First-principles data

Q: What does LC-ωPBE-D3(BJ)/SMD//B3LYP-D4 with no outer waters give for the aqueous conversion of [Ru(SO4)(OH)(H2O)4] (octahedral, doublet, ligand bound by 1 sulfuryl O) to [Ru(SO4)(OH)(H2O)3] (octahedral, doublet, ligand bound by 2 sulfuryl O) (balanced by liquid water; ligand, in any protonation state: sulfate) (remark: not checked against measurements)?
A: The ΔG°(25 °C) is 11.4 kJ/mol.

Task: estimate the PBE0-D3(BJ)/SMD//B3LYP-D4 with no outer waters result for the aqueous conversion of [In(C6H6O7)(H2O)4]⁺ (pentagonal bipyramidal, singlet, ligand bound by 1 alcohol OH and 2 carboxyl O, protonated at carboxyl O and coordinated alcohol O) to [In(C6H6O7)(H2O)6]⁺ (pentagonal bipyramidal, singlet, ligand bound by 1 carboxyl O, protonated at alcohol O and carboxyl O) (balanced by liquid water; ligand, in any protonation state: citrate) (remark: not checked against measurements).
Answer: ΔG°(25 °C) 11.2 kJ/mol

Task: estimate the LC-ωPBE-D3(BJ)/SMD//B3LYP-D4 with no outer waters result for the aqueous conversion of [Mn(C3H4N2)(OH)(H2O)4]⁺ (octahedral, sextet, ligand bound by 1 ring N, protonated at ring N) to [Mn(C3H3N2)(H2O)5]⁺ (octahedral, sextet, ligand bound by 1 ring N) (balanced by liquid water; ligand, in any protonation state: pyrazole) (remark: not checked against measurements).
Answer: ΔG°(25 °C) 5.9 kJ/mol

Task: estimate the r2SCAN-D4/SMD//B3LYP-D4 with no outer waters result for the aqueous conversion of [Hf(C6H5O7)(OH)(H2O)3] (distorted capped trigonal prismatic, singlet, ligand bound by 1 alcohol O and 2 carboxyl O, protonated at carboxyl O) to [Hf(C6H6O7)(OH)2(H2O)] (octahedral, singlet, ligand bound by 1 alcohol OH and 2 carboxyl O, protonated at carboxyl O and coordinated alcohol O) (balanced by liquid water; ligand, in any protonation state: citrate) (remark: not checked against measurements).
Answer: ΔG°(25 °C) 7.3 kJ/mol

Q: What does PBE0-D3(BJ)/SMD//B3LYP-D4 with no outer waters give for the aqueous conversion of [Ca(C2H6O7P2)(H2O)5] (capped trigonal prismatic, singlet, ligand bound by 2 phosphoryl O, protonated at alcohol O and phosphoryl O ×2) to [Ca(C2H6O7P2)(H2O)4] (octahedral, singlet, ligand bound by 2 phosphoryl O, protonated at alcohol O and phosphoryl O ×2) (balanced by liquid water; ligand, in any protonation state: 1-hydroxyethane-1,1-diphosphonate) (remark: not checked against measurements)?
A: The ΔG°(25 °C) is 11.9 kJ/mol.

Task: estimate the LC-ωPBE-D3(BJ)/SMD//B3LYP-D4 with no outer waters result for the aqueous conversion of [Al(HSO3)(OH)(H2O)4]⁺ (octahedral, singlet, ligand bound by 1 O, protonated at O) to [Al(SO3)(H2O)4]⁺ (octahedral, singlet, ligand bound by 2 O) (balanced by liquid water; ligand, in any protonation state: sulfite) (remark: not checked against measurements).
Answer: ΔG°(25 °C) 2.5 kJ/mol

Q: What does PBE0-D3(BJ)/SMD//B3LYP-D4 with no outer waters give for the aqueous conversion of [Cr(C2H4O7P2)(H2O)4]⁻ (octahedral, quartet, ligand bound by 2 phosphoryl O, protonated at alcohol O) to [Cr(C2H4O7P2)(H2O)3]⁻ (octahedral, quartet, ligand bound by 1 alcohol O and 2 phosphoryl O, protonated at phosphoryl O) (balanced by liquid water; ligand, in any protonation state: 1-hydroxyethane-1,1-diphosphonate) (remark: not checked against measurements)?
A: The ΔG°(25 °C) is 3.9 kJ/mol.

Task: estimate the ωB97M-V/SMD//B3LYP-D4 with no outer waters result for the aqueous conversion of [Cd(C2H3O2)(H2O)6]⁺ (pentagonal bipyramidal, singlet, ligand bound by 1 carboxyl O) to [Cd(C2H3O2)(H2O)4]⁺ (octahedral, singlet, ligand bound by 2 carboxyl O) (balanced by liquid water; ligand, in any protonation state: acetate) (remark: not checked against measurements).
Answer: ΔG°(25 °C) -18.1 kJ/mol

Task: estimate the ωB97M-V/SMD//B3LYP-D4 with 12 explicit outer waters and a learned potential's vibrations result for the aqueous conversion of [MnCl2(OH)(H2O)2]⁻ (trigonal bipyramidal, sextet) to [MnCl2(OH)(H2O)]⁻ (tetrahedral, sextet) (H₂O(l) used to balance the equation) (remark: not checked against measurements; unsure by about 10 kJ/mol).
Answer: ΔG°(25 °C) 15.0 kJ/mol

Task: estimate the r2SCAN-D4/SMD//B3LYP-D4 with no outer waters result for the aqueous conversion of [Ga(C4H3O6)(H2O)3] (octahedral, singlet, ligand bound by 1 alcohol O and 2 carboxyl O, protonated at alcohol O) to [Ga(C4H4O6)(OH)(H2O)2] (octahedral, singlet, ligand bound by 1 alcohol OH and 2 carboxyl O, protonated at alcohol O and coordinated alcohol O) (balanced by liquid water; ligand, in any protonation state: L-tartrate) (remark: not checked against measurements).
Answer: ΔG°(25 °C) 9.1 kJ/mol

Task: estimate the ωB97M-V/SMD//B3LYP-D4 with 12 explicit outer waters and a learned potential's vibrations result for the aqueous conversion of [Au(CH2N5)(H2O)] (linear, singlet, ligand bound by 1 ring N) to [Au(CH3N5)(OH)] (linear, singlet, ligand bound by 1 ring N, protonated at ring N) (balanced by liquid water; ligand, in any protonation state: 5-aminotetrazolate) (remark: not checked against measurements; unsure by about 10 kJ/mol).
Answer: ΔG°(25 °C) 25.0 kJ/mol

Task: estimate the LC-ωPBE-D3(BJ)/SMD//B3LYP-D4 with no outer waters result for the aqueous conversion of [Ta(HCO3)(OH)4(H2O)] (distorted octahedral, singlet, ligand bound by 1 O, protonated at O) to [Ta(CO3)(OH)3(H2O)] (octahedral, singlet, ligand bound by 2 O) (balanced by liquid water; ligand, in any protonation state: carbonate) (remark: not checked against measurements).
Answer: ΔG°(25 °C) -7.4 kJ/mol

Task: estimate the LC-ωPBE-D3(BJ)/SMD//B3LYP-D4 with no outer waters result for the aqueous conversion of [Ti(H2PO2)(OH)3(H2O)2] (distorted octahedral, singlet, ligand bound by 1 O) to [TiO(H2PO2)(OH)(H2O)2] (trigonal bipyramidal, singlet, ligand bound by 1 O) (balanced by liquid water; ligand, in any protonation state: hypophosphite) (remark: not checked against measurements).
Answer: ΔG°(25 °C) 1.0 kJ/mol

Q: What does PBE0-D3(BJ)/SMD//B3LYP-D4 with no outer waters give for the aqueous conversion of [Cu(C2H7O7P2)(H2O)4]⁺ (octahedral, doublet, ligand bound by 1 alcohol OH and 1 phosphoryl O, protonated at coordinated alcohol O and phosphoryl O ×3) to [Cu(C2H7O7P2)(H2O)4]⁺ (square pyramidal, doublet, ligand bound by 1 phosphoryl O, protonated at alcohol O and phosphoryl O ×3) (ligand, in any protonation state: 1-hydroxyethane-1,1-diphosphonate) (remark: not checked against measurements)?
A: The ΔG°(25 °C) is 10.2 kJ/mol.

Task: estimate the PBE0-D3(BJ)/SMD//B3LYP-D4 with no outer waters result for the aqueous conversion of [Ca(OH)2(H2O)6] (distorted dodecahedral, singlet) to [Ca(OH)2(H2O)4] (octahedral, singlet) (balanced by liquid water) (remark: not checked against measurements).
Answer: ΔG°(25 °C) 5.9 kJ/mol

Task: estimate the r2SCAN-D4/SMD//B3LYP-D4 with no outer waters result for the aqueous conversion of [Mn(HO2)(OH)(H2O)4] (octahedral, sextet, ligand bound by 1 O, protonated at O) to [Mn(HO2)(OH)(H2O)3] (trigonal bipyramidal, sextet, ligand bound by 1 O, protonated at O) (balanced by liquid water; ligand, in any protonation state: peroxide) (remark: not checked against measurements).
Answer: ΔG°(25 °C) -7.7 kJ/mol

Task: estimate the PBE0-D3(BJ)/SMD//B3LYP-D4 with no outer waters result for the aqueous conversion of [Zn(SO3)(H2O)5] (octahedral, singlet, ligand bound by 1 O) to [Zn(SO3)(H2O)4] (octahedral, singlet, ligand bound by 2 O) (balanced by liquid water; ligand, in any protonation state: sulfite) (remark: not checked against measurements).
Answer: ΔG°(25 °C) 2.6 kJ/mol

Q: What does ωB97M-V/SMD//B3LYP-D4 with no outer waters give for the aqueous conversion of [Sr(C2H4O7P2)(H2O)5]²⁻ (distorted square antiprismatic, singlet, ligand bound by 1 alcohol OH and 2 phosphoryl O, protonated at coordinated alcohol O) to [Sr(C2H4O7P2)(H2O)3]²⁻ (octahedral, singlet, ligand bound by 3 phosphoryl O, protonated at alcohol O) (balanced by liquid water; ligand, in any protonation state: 1-hydroxyethane-1,1-diphosphonate) (remark: not checked against measurements)?
A: The ΔG°(25 °C) is 12.6 kJ/mol.

Task: estimate the PBE0-D3(BJ)/SMD//B3LYP-D4 with no outer waters result for the aqueous conversion of [Co(NH3)2(H2O)4]²⁺ (octahedral, quartet) to [Co(NH3)2(H2O)3]²⁺ (trigonal bipyramidal, quartet) (balanced by liquid water) (remark: not checked against measurements).
Answer: ΔG°(25 °C) 5.5 kJ/mol

Task: estimate the PBE0-D3(BJ)/SMD//B3LYP-D4 with no outer waters result for the aqueous conversion of [Fe(C6H5O7)(H2O)3]⁻ (octahedral, quintet, ligand bound by 1 alcohol OH and 2 carboxyl O, protonated at coordinated alcohol O) to [Fe(C6H5O7)(H2O)4]⁻ (octahedral, quintet, ligand bound by 2 carboxyl O, protonated at alcohol O) (balanced by liquid water; ligand, in any protonation state: citrate) (remark: not checked against measurements).
Answer: ΔG°(25 °C) 42.6 kJ/mol

Task: estimate the PBE0-D3(BJ)/SMD//B3LYP-D4 with no outer waters result for the aqueous conversion of [Zn(C6H4O2)(OH)(H2O)]⁻ (distorted tetrahedral, singlet, ligand bound by 2 phenolic O) to [Zn(C6H4O2)(OH)(H2O)2]⁻ (trigonal bipyramidal, singlet, ligand bound by 2 phenolic O) (balanced by liquid water; ligand, in any protonation state: catecholate) (remark: not checked against measurements).
Answer: ΔG°(25 °C) 15.2 kJ/mol

Task: estimate the PBE0-D3(BJ)/SMD//B3LYP-D4 with no outer waters result for the aqueous conversion of [Ga(C3H10N2)(H2O)4]³⁺ (octahedral, singlet, ligand bound by 2 amine N) to [Ga(C3H11N2)(OH)(H2O)4]³⁺ (octahedral, singlet, ligand bound by 1 amine N, protonated at amine N) (balanced by liquid water; ligand, in any protonation state: 1,3-diaminopropane) (remark: not checked against measurements).
Answer: ΔG°(25 °C) 7.4 kJ/mol

Q: What does LC-ωPBE-D3(BJ)/SMD//B3LYP-D4 with no outer waters give for the aqueous conversion of [MoO2(C2H4NO2)(OH)(H2O)] (distorted octahedral, singlet, ligand bound by 1 amine N and 1 carboxyl O) to [MoO2(C2H4NO2)(OH)] (trigonal bipyramidal, singlet, ligand bound by 1 amine N and 1 carboxyl O) (balanced by liquid water; ligand, in any protonation state: glycinate) (remark: not checked against measurements)?
A: The ΔG°(25 °C) is 1.7 kJ/mol.

Task: estimate the r2SCAN-D4/SMD//B3LYP-D4 with no outer waters result for the aqueous conversion of [Pb(NO3)2(H2O)2] (roughly pentagonal pyramidal, singlet, ligand bound by 4 O) to [Pb(NO3)2(H2O)] (square pyramidal, singlet, ligand bound by 4 O) (balanced by liquid water; ligand, in any protonation state: nitrate) (remark: not checked against measurements; a structure keeps a stray imaginary mode).
Answer: ΔG°(25 °C) 3.2 kJ/mol